Computed values

r2SCAN+U and HSE06 run on perovskite lutetium chromite finished: wavenumber of the highest-lying longitudinal polar phonon = 735 cm⁻¹
r2SCAN and r2SCAN+rVV10 run on HfGeS3 (Pnma) finished: wavenumber of the highest-lying longitudinal polar phonon = 346 cm⁻¹
PBEsol+U run on BaFeF₄ (Cmc2₁, No. 36) finished: wavenumber of the highest-lying longitudinal polar phonon = 501 cm⁻¹
DFT-r2SCAN run on Lu₃BiO₃ (C2/m, No. 12) finished: wavenumber of the highest-lying longitudinal polar phonon = 583 cm⁻¹
DFT-r2SCAN run on La(BF₄)₃ (P6₃/m, No. 176) finished: wavenumber of the highest-lying longitudinal polar phonon = 1312 cm⁻¹
DFT-r2SCAN run on La₃TaO₇ (P1̄, No. 2) finished: wavenumber of the highest-lying longitudinal polar phonon = 670 cm⁻¹
r2SCAN and r2SCAN+rVV10 run on AgGaGeSe4 (I-4) finished: wavenumber of the highest-lying longitudinal polar phonon = 292 cm⁻¹
r2SCAN and r2SCAN+rVV10 run on S (sulfur) (P3₂21, No. 154) finished: wavenumber of the highest-lying longitudinal polar phonon = 501 cm⁻¹
r2SCAN and r2SCAN+rVV10 run on GeI₂ (germanium diiodide) (P6₃mc, No. 186) finished: wavenumber of the highest-lying longitudinal polar phonon = 188 cm⁻¹
DFT-r2SCAN run on NaAl(CO3)(OH)2 (Imma) finished: wavenumber of the highest-lying longitudinal polar phonon = 3470 cm⁻¹
r2SCAN and HSE06 run on CaRuF₆ (R3̄, No. 148) finished: wavenumber of the highest-lying longitudinal polar phonon = 677 cm⁻¹
PBEsol+U run on La₂Ni₂O₅ (C2/c, No. 15) finished: wavenumber of the highest-lying longitudinal polar phonon = 701 cm⁻¹